Computed values

With rev-vdW-DF2, we obtain for an ordered monolayer of the phosphonic acid C12H27O3P (R-PO(OH)2 → RPO3* + H2, R = dodecyl) on pristine (111) facet of Cu (surface density 4.55 molecules per nm², 1 in each cell) (remark: not checked against measurements) a monolayer formation energy per molecule from the uncoated substrate and the vapor (negative values favorable) of -1.55 eV, an energy change per unit area on reaction of the gas with the uncoated surface (negative if energy is released) of -7.0 eV/nm² and a Φ_bare of 5.08 eV. With BEEF-vdW on rev-vdW-DF2 geometries, we obtain for an ordered monolayer of the phosphonic acid C11H23O3P (R-PO(OH)2 → RPO3H* + ½ H2, R = undec-10-enyl) on bare Mo(110) (4.09 molecules per nm², 2 per cell) (remark: not checked against measurements) a monolayer formation energy per molecule from the uncoated substrate and the vapor (negative values favorable) of -2.92 eV and a Φ_bare of 4.80 eV. Calculations on an ordered monolayer of the amine C12H27N (R-NH2 → RNH2*, R = dodecyl) on pristine (0001) facet of Co (surface density 4.76 molecules per nm², 1 in each cell) with rev-vdW-DF2 (remark: not checked against measurements) yield a monolayer formation energy per molecule from the uncoated substrate and the vapor (negative values favorable) of -1.70 eV, an energy change per unit area on reaction of the gas with the uncoated surface (negative if energy is released) of -8.1 eV/nm² and a Φ_bare of 5.23 eV. With BEEF-vdW on rev-vdW-DF2 geometries, we obtain for an ordered monolayer of the thiol C8H18S (R-SH → RS* + H*, R = octyl, H* on a surface anion) on bare rutile TiO2(110) (surface density 2.61 molecules per nm², 1 in each cell) (remark: not checked against measurements; sensitive to the slab's thickness) a monolayer formation energy per molecule from the uncoated substrate and the vapor (negative values favorable) of -0.86 eV. With rev-vdW-DF2, we obtain for an ordered monolayer of the sulfonic acid C4H10O3S (R-SO3H → RSO3* + H*, R = butyl, H* on a surface anion) on adsorbate-free α-Al₂O₃(0001) (surface density 3.41 molecules per nm², 2 in each cell) (remark: not checked against measurements) a monolayer formation energy per molecule from the uncoated substrate and the vapor (negative values favorable) of -3.16 eV and an energy change per unit area on reaction of the gas with the uncoated surface (negative if energy is released) of -10.8 eV/nm². With r2SCAN+rVV10 on rev-vdW-DF2 geometries, we obtain for an ordered monolayer of the carboxylic acid C5H10O2 (R-COOH → RCOO* + ½ H2, R = butyl) on pristine (0001) facet of Ru (surface density 3.97 molecules per nm², 1 in each cell) (remark: not checked against measurements) a monolayer formation energy per molecule from the uncoated substrate and the vapor (negative values favorable) of -1.73 eV and a Φ_bare of 5.17 eV. With rev-vdW-DF2, we obtain for an ordered monolayer of the carboxylic acid C7H6O2 (R-COOH → RCOO* + H*, R = phenyl, H* on a surface anion) on clean monoclinic ZrO₂(1̄11) (surface density 4.51 molecules per nm², 2 in each cell) (remark: not checked against measurements) a monolayer formation energy per molecule from the uncoated substrate and the vapor (negative values favorable) of -2.23 eV and an energy change per unit area on reaction of the gas with the uncoated surface (negative if energy is released) of -10.0 eV/nm². Calculations on an ordered monolayer of the carboxylic acid C13H23F3O2 (R-COOH → RCOO* + H*, R = 12,12,12-trifluorododecyl, H* on a surface anion) on clean monoclinic HfO₂(1̄11) (surface density 2.29 molecules per nm², 1 in each cell) with r2SCAN+rVV10 on rev-vdW-DF2 geometries (remark: not checked against measurements) yield a monolayer formation energy per molecule from the uncoated substrate and the vapor (negative values favorable) of -3.77 eV.